Calculated properties

CsTe [Pbam], phosphorus incorporated on the tellurium sublattice (P_Te), 1/16 substitution / HSE06 / calculated widest gap near the Fermi level 1.065 eV / calculated gap between filled and empty levels 1.065 eV / net spin moment of the cell 1 μB / largest spin moment on one atom 0.425 μB
MgFe2P2O8 [P1] / PBEsol / calculated widest gap near the Fermi level 0.466 eV / calculated gap between filled and empty levels 0.000 eV
LiZnBO3 [P-1], neutral lithium self-interstitial (Li_i), 48-site supercell / PBEsol / calculated widest gap near the Fermi level 3.303 eV / calculated gap between filled and empty levels 0.000 eV
Y2CdSe4 [I4_1/amd], chlorine incorporated on the selenium sublattice (Cl_Se), 1/16 substitution / HSE06 / calculated widest gap near the Fermi level 1.589 eV / calculated gap between filled and empty levels 0.000 eV